Computed values

Formula & Space group & Case & Theory & Remark & Result \\
\hline
HfNiSiGe & Pm & - & HSE06 hybrid DFT & - & atomic volume 14.9 Å3/atom \\
Au3Sb2 & - & (0001) surface slab, about 8 Å thick, with platinum in place of the outermost gold & PBEsol+SOC & - & work function 4.76 eV \\
Ag3Al & C2/m & substitutional Cd on the Al site, site fraction 1/8 & HSEsol & - & DOS within ~0.4 eV of E_F 0.242 states/eV per atom \\
tungsten(IV) chloride & C2/m & substitutional Te on the Cl site (site 1 of 3), site fraction 1/24 & GW (G0W0 from r2SCAN) & - & calculated E_gap (HOMO-LUMO) 1.229 eV \\
ScAuGa & P-6m2 & substitutional Hg on the Ga site, site fraction 1/12 & GAM & - & DOS within ~0.4 eV of E_F 0.604 states/eV per atom \\
Ru2PdNiSiGe3 & Cm & - & DFT (PBEsol) & - & atomic volume 14.2 Å3/atom \\
(100) LaBiO2Te surface & I4mm & slab thickness = 8.1 Å & DFT (PBEsol) & - & ionization potential (IP) 3.97 eV \\
magnesium dicarbide & P4_2/mnm & substitutional Sn on the Mg site, site fraction 1/8 & r2SCAN meta-GGA & - & substitutional energy 4.55 eV \\
Mo3Ru & Pm-3n & - & r2SCAN meta-GGA & - & lattice parameter along the a axis 4.956 Å \\
TaW2S6 & Cm & - & r2SCAN+D3(BJ) & - & lattice parameter along the a axis 12.29 Å; b 3.229 Å; c lattice constant 9.617 Å \\
germanium(II) telluride & P2_12_12_1 & - & HSE03 & - & calculated smallest valence-to-conduction band gap at the same k-point 1.038 eV \\
H6AlO4I & C2/c & Si substituting for Al, 1 in 4 & HSE06 hybrid DFT & - & calculated widest gap in the density of states around E_F 4.889 eV; calculated E_gap (HOMO-LUMO) 0.000 eV \\
(11-20) MgLu2TiO6 surface & R-3 & slab thickness = 10.9 Å & BEEF-vdW & - & ionization potential (IP) 6.36 eV \\
(11-20) CoAl5 surface & P-3m1 & slab thickness = 8.4 Å & DFT (PBEsol) & - & magnetization M 0.10 μB per atom \\
Ca4GeS5 & I4 & (100) surface, 17.7 Å film & r2SCAN meta-GGA & - & electron affinity (EA) 1.97 eV \\
barium metatitanate & C222_1 & substitutional Fe on the Ti site (site 1 of 2), site fraction 1/6 & AM05 & - & calculated E_gap (HOMO-LUMO) 0.000 eV \\
CsBiN & C2/m & - & HSE12s+SOC & - & DOS within ~0.2 eV of E_F 0.465 states/eV per atom \\
Sr3GeO & Pnma & - & HSE06 hybrid DFT & doubtful: it includes the strain energy of another functional's geometry & heat of formation -1.46 eV per atom \\
Sn3Ge2Si & Pmm2 & P substituting for Si (site 1 of 2), 1 in 4 & SCAN+rVV10 & - & DOS within ~0.4 eV of E_F 0.131 states/eV per atom \\
Y2GeCl2 & R-3m & two-dimensional (2D) nanosheet, 3 ML & HSE06+D3 & - & calculated energy band gap 0.57 eV \\
(10-11) HfNiSi surface & R-3m & slab thickness = 7.0 Å & r2SCAN+rVV10 & - & calculated energy band gap 0.00 eV \\
Zr5Ru6Al & C2/m & - & HISS & - & DOS within ~0.4 eV of E_F 0.184 states/eV per atom \\
(11-20) Ta2RuNiSi2 surface & R3m & slab thickness = 8.1 Å & HISS & doubtful: it includes the strain energy of another functional's geometry & E_surf 2.83 J/m2 \\
Ba2SnBiO6 & Fm-3m & - & MACE-MPA-0 (machine-learned potential) & - & polycrystalline shear modulus in the Voigt-Reuss-Hill approximation 66.50 GPa; Young's modulus (Voigt–Reuss–Hill average) 166.9 GPa; elastic tensor component C11 222.9 GPa; elastic tensor component C12 58.51 GPa; elastic tensor component C44 57.68 GPa; ν (Hill average) 0.255 \\